DFT results

formula & method & equilibrium charge state at midgap [e] & maximum stable charge state [e] & stable charge state, min. [e] \\
\hline
ruthenium atom replacing sulfur in a free-standing 2H-MoS$_2$ monolayer & dielectric-dependent range-separated hybrid r²SCAN & 0.00 & 1 & -1 \\